HSE06 on r2SCAN geometries predicts that 4H-SiC (P63mc) doped with bismuth to 3.0×10²¹ cm⁻³ (6.25% of the carbon sites) (ordered neutral h-site dopants, 4 Si neighbors, undoped-host lattice (r2SCAN), site sym. 3m, w/o SOC) (remark: not checked against measurements) has a calculated forbidden energy gap of the dopant-free host of 3.137 eV.
r²SCAN gives SiGe (F-43m) with 6.25% of the Ge atoms replaced by Sn (1.5×10²¹ cm⁻³) (non-SOC calculation, ordered alloy host at its undoped r2SCAN lattice constants, periodic neutral impurity array) (remark: not checked against measurements) a calculated forbidden energy gap of the dopant-free host of 0.774 eV and a calculated Eg between filled and empty bands (doped supercell, sampled k-points) of 0.733 eV.
HSE06 on r2SCAN geometries gives 4H-SiC (P63mc) doped with tin to 1.3×10²¹ cm⁻³ (2.78% of the silicon sites) (ordered neutral h-site dopants, 4 C neighbors, undoped-host lattice (r2SCAN), site sym. 3m, w/o SOC) (remark: not checked against measurements) a calculated forbidden energy gap of the dopant-free host of 3.137 eV.
HSE06 on r2SCAN geometries predicts that In2O3 (space group Ia-3) with 6.25% of the In atoms replaced by Si (1.9×10²¹ cm⁻³) (neutral dopant in a periodic supercell, site coordinated by 6 O, undoped r2SCAN lattice parameters, site symmetry -3, without SOC) (remark: not checked against measurements) has a calculated forbidden energy gap of the dopant-free host of 2.587 eV.
LAK on r2SCAN geometries predicts that diamond-structure Si (Fd-3m) in which N replaces 1.85% of the atoms (N_N = 9.2×10²⁰ cm⁻³) (periodically repeated neutral impurity with 3m point symmetry, at the pure host's r2SCAN lattice constants, SOC not included) (remark: not checked against measurements) has a calculated forbidden energy gap of the dopant-free host of 1.136 eV.
HSE06 on r2SCAN geometries gives 4H-SiC (P63mc) doped with tellurium to 1.0×10²¹ cm⁻³ (2.08% of the carbon sites) (periodic array of neutral dopants, site beside 4 Si (hexagonal), at the undoped r2SCAN lattice, site symmetry m, no spin-orbit coupling) (remark: not checked against measurements) a calculated forbidden energy gap of the dopant-free host of 3.136 eV.
LAK on r2SCAN geometries predicts that hexagonal GaN (P63mc) with Se substituting for 2.78% of the N atoms (1.2×10²¹ cm⁻³) (neutral dopants in a periodic supercell, undoped r2SCAN lattice parameters, without SOC) (remark: not checked against measurements) has a calculated forbidden energy gap of the dopant-free host of 2.704 eV.
r²SCAN gives InAs (F-43m) with 6.25% of the In atoms replaced by Y (1.1×10²¹ cm⁻³) (ordered neutral dopants, r2SCAN+rVV10 lattice parameters of the pristine host, spin-orbit coupling neglected) (remark: not checked against measurements) a calculated forbidden energy gap of the dopant-free host of 0.128 eV and a calculated Eg between filled and empty bands (doped supercell, sampled k-points) of 0.467 eV.
TASK on r2SCAN geometries gives hexagonal ZnO (P63mc) with Zr substituting for 6.25% of the Zn atoms (2.6×10²¹ cm⁻³) (neutral dopants in a periodic supercell, undoped r2SCAN lattice parameters, without SOC) (remark: not checked against measurements) a calculated forbidden energy gap of the dopant-free host of 2.068 eV.
TASK on r2SCAN geometries predicts that SiGe (F-43m) with 6.25% of the Ge atoms replaced by Sb (1.5×10²¹ cm⁻³) (non-SOC calculation, ordered alloy host at its undoped r2SCAN lattice constants, periodic neutral impurity array) (remark: not checked against measurements) has a calculated forbidden energy gap of the dopant-free host of 1.105 eV.
r²SCAN predicts that heavily germanium-doped 3C-SiC (F-43m, doping concentration 1.8×10²¹ cm⁻³, 3.7% C-site substitution) (neutral dopants in a periodic supercell, undoped r2SCAN lattice parameters, without SOC) (remark: not checked against measurements) has a calculated forbidden energy gap of the dopant-free host of 1.720 eV and a calculated Eg between filled and empty bands (doped supercell, sampled k-points) of 0.895 eV.
r²SCAN gives the F-43m SiGe host with indium incorporated at 0.926% of the germanium lattice positions (2.2×10²⁰ cm⁻³) (non-SOC calculation, ordered alloy host at its undoped r2SCAN lattice constants, periodic neutral impurity array) (remark: not checked against measurements) a calculated forbidden energy gap of the dopant-free host of 0.774 eV.